{"formula": "gallium phosphide", "sg": "F4̄3m, no. 216", "case": "substitutional Mg on the Ga site at the Ga-core 30° Shockley partial, Burgers vector 1/6⟨112⟩, line along ⟨110⟩, glide plane (111), core structure: glide set, with its core atoms paired along the line, one defect per 15.4 Å of line", "xc": "r2SCAN", "d_NN(Mg), bulk, q = -1 [angstrom]": 2.46, "Löwdin charge of Mg in the bulk, charge state -1 [e]": 1.44}
{"formula": "zirconium", "sg": "P6₃/mmc, no. 194", "case": "Mg_Zr at an edge ⟨a⟩ dislocation with a prismatic glide plane, slip vector 1/3⟨11-20⟩, slip plane (11̄00), dislocation line parallel to [0001], linear defect density 1 per 10.2 Å", "xc": "PBEsol", "nearest-neighbor distance of Mg at the dislocation core [angstrom]": 2.89, "q_Löwdin(Mg) at the dislocation core [e]": 1.14, "distance of the lowest-energy site from the dislocation core centre [angstrom]": 1.7, "Voronoi excess volume of its most favourable core site before segregation [%]": -4.2}